Simulation summary

CuInSn4 (space group C2/c)
functional: DFT (r2SCAN)
C_abs/V of a small sphere in water (400–700 nm): 6.8 μm²/μm³
C_abs/V of a small sphere in water (700–1350 nm): 1.6 μm²/μm³

Zr5SbP2 (space group I4/mcm)
functional: DFT (r2SCAN)
C_abs/V of a small sphere in water (400–700 nm): 17 μm²/μm³
C_abs/V of a small sphere in water (700–1350 nm): 5.0 μm²/μm³

NiTbC₂ (space group Amm2, #38)
functional: DFT (r2SCAN)
C_abs/V of a small sphere in water (400–700 nm): 15 μm²/μm³
C_abs/V of a small sphere in water (700–1350 nm): 7.2 μm²/μm³

PtCaSi (space group Pnma, #62)
functional: DFT (r2SCAN)
C_abs/V of a small sphere in water (400–700 nm): 25 μm²/μm³
C_abs/V of a small sphere in water (700–1350 nm): 6.0 μm²/μm³

Ga₂Zn₂Au₄Sc₃ (space group P3̄m1, #164)
functional: DFT (r2SCAN)
C_abs/V of a small sphere in water (400–700 nm): 16 μm²/μm³
C_abs/V of a small sphere in water (700–1350 nm): 5.4 μm²/μm³

AlPdLa₂ (space group R3m, #160)
functional: DFT (r2SCAN)
C_abs/V of a small sphere in water (400–700 nm): 17 μm²/μm³
C_abs/V of a small sphere in water (700–1350 nm): 5.2 μm²/μm³

Mg6Pd5Bi (space group Immm)
functional: DFT (r2SCAN)
C_abs/V of a small sphere in water (400–700 nm): 22 μm²/μm³
C_abs/V of a small sphere in water (700–1350 nm): 4.0 μm²/μm³

WRu4Al3 (space group I4/mmm)
functional: DFT (r2SCAN)
C_abs/V of a small sphere in water (400–700 nm): 7.0 μm²/μm³
C_abs/V of a small sphere in water (700–1350 nm): 3.5 μm²/μm³

Y₆SbSe₅ (space group C2/m, #12)
functional: r2SCAN+rVV10
C_abs/V of a small sphere in water (400–700 nm): 31 μm²/μm³
C_abs/V of a small sphere in water (700–1350 nm): 12 μm²/μm³

Al₄In₃ZnBa₂ (space group P4̄m2, #115)
functional: DFT (r2SCAN)
C_abs/V of a small sphere in water (400–700 nm): 11 μm²/μm³
C_abs/V of a small sphere in water (700–1350 nm): 5.2 μm²/μm³

germanium (Ge) (space group I4/mmm, #139)
functional: DFT (r2SCAN)
C_abs/V of a small sphere in water (400–700 nm): 4.7 μm²/μm³
C_abs/V of a small sphere in water (700–1350 nm): 0.85 μm²/μm³

Os₂NdB₂ (space group Fddd, #70)
functional: DFT (r2SCAN)
C_abs/V of a small sphere in water (400–700 nm): 13 μm²/μm³
C_abs/V of a small sphere in water (700–1350 nm): 4.3 μm²/μm³

In₂Ni₃Mg (space group P6/mmm, #191)
functional: DFT (r2SCAN)
C_abs/V of a small sphere in water (400–700 nm): 23 μm²/μm³
C_abs/V of a small sphere in water (700–1350 nm): 5.1 μm²/μm³

AgPd₃Hf₈ (space group P4/mmm, #123)
functional: DFT (r2SCAN)
C_abs/V of a small sphere in water (400–700 nm): 13 μm²/μm³
C_abs/V of a small sphere in water (700–1350 nm): 4.8 μm²/μm³

GaNi₅Mg₂B₂ (space group P4/mbm, #127)
functional: DFT (r2SCAN)
C_abs/V of a small sphere in water (400–700 nm): 22 μm²/μm³
C_abs/V of a small sphere in water (700–1350 nm): 5.7 μm²/μm³

Al₆IrBa (space group P4/mmm, #123)
functional: DFT (r2SCAN)
C_abs/V of a small sphere in water (400–700 nm): 18 μm²/μm³
C_abs/V of a small sphere in water (700–1350 nm): 6.1 μm²/μm³

InPt₃Mg₃ (space group R3̄m, #166)
functional: DFT (r2SCAN)
C_abs/V of a small sphere in water (400–700 nm): 25 μm²/μm³
C_abs/V of a small sphere in water (700–1350 nm): 4.4 μm²/μm³

GaNi₂Y₆ (space group Immm, #71)
functional: DFT (r2SCAN)
C_abs/V of a small sphere in water (400–700 nm): 19 μm²/μm³
C_abs/V of a small sphere in water (700–1350 nm): 5.2 μm²/μm³

Sc2InAl2 (space group P4/mbm)
functional: DFT (r2SCAN)
C_abs/V of a small sphere in water (400–700 nm): 13 μm²/μm³
C_abs/V of a small sphere in water (700–1350 nm): 4.3 μm²/μm³

CuY₅S₄ (space group C2/m, #12)
functional: DFT (r2SCAN)
C_abs/V of a small sphere in water (400–700 nm): 37 μm²/μm³
C_abs/V of a small sphere in water (700–1350 nm): 7.6 μm²/μm³

Sn₆InCo₄ (space group I4̄2m, #121)
functional: DFT (r2SCAN)
C_abs/V of a small sphere in water (400–700 nm): 8.5 μm²/μm³
C_abs/V of a small sphere in water (700–1350 nm): 4.5 μm²/μm³

Sr2AgZn3 (space group Fmmm)
functional: DFT (r2SCAN)
C_abs/V of a small sphere in water (400–700 nm): 27 μm²/μm³
C_abs/V of a small sphere in water (700–1350 nm): 7.1 μm²/μm³

PtNiV (space group Pmmn, #59)
functional: DFT (r2SCAN)
C_abs/V of a small sphere in water (400–700 nm): 7.4 μm²/μm³
C_abs/V of a small sphere in water (700–1350 nm): 3.3 μm²/μm³

ZrBiO₄ (space group Cmmm, #65)
functional: DFT (r2SCAN)
C_abs/V of a small sphere in water (400–700 nm): 4.1 μm²/μm³
C_abs/V of a small sphere in water (700–1350 nm): 6.7 μm²/μm³

GaZn₂Rh₄Hf (space group P4/mmm, #123)
functional: DFT (r2SCAN)
C_abs/V of a small sphere in water (400–700 nm): 12 μm²/μm³
C_abs/V of a small sphere in water (700–1350 nm): 5.0 μm²/μm³

Sn₂MnTa₆ (space group P6̄2m, #189)
functional: DFT (r2SCAN)
C_abs/V of a small sphere in water (400–700 nm): 12 μm²/μm³
C_abs/V of a small sphere in water (700–1350 nm): 4.2 μm²/μm³

Zn₃Pd₂Sr₂ (space group C2/m, #12)
functional: DFT (r2SCAN)
C_abs/V of a small sphere in water (400–700 nm): 30 μm²/μm³
C_abs/V of a small sphere in water (700–1350 nm): 5.7 μm²/μm³

Zn₃AuZr (space group P2₁/m, #11)
functional: DFT (r2SCAN)
C_abs/V of a small sphere in water (400–700 nm): 15 μm²/μm³
C_abs/V of a small sphere in water (700–1350 nm): 5.0 μm²/μm³

Ta4WMn5 (space group P4/mmm)
functional: DFT (r2SCAN)
C_abs/V of a small sphere in water (400–700 nm): 7.1 μm²/μm³
C_abs/V of a small sphere in water (700–1350 nm): 2.3 μm²/μm³

Y₄Sb₂TeSe (space group P2/m, #10)
functional: r2SCAN+rVV10
C_abs/V of a small sphere in water (400–700 nm): 12 μm²/μm³
C_abs/V of a small sphere in water (700–1350 nm): 18 μm²/μm³

NiLa₂Sr (space group R3m, #160)
functional: DFT (r2SCAN)
C_abs/V of a small sphere in water (400–700 nm): 26 μm²/μm³
C_abs/V of a small sphere in water (700–1350 nm): 6.6 μm²/μm³

Al₂GaRu₃ (space group Cmmm, #65)
functional: DFT (r2SCAN)
C_abs/V of a small sphere in water (400–700 nm): 26 μm²/μm³
C_abs/V of a small sphere in water (700–1350 nm): 3.0 μm²/μm³